Simulation summary

Within r2SCAN meta-GGA, TaMo2C2 [P-3m1] is found to have a ΔEf of -0.35 eV per atom.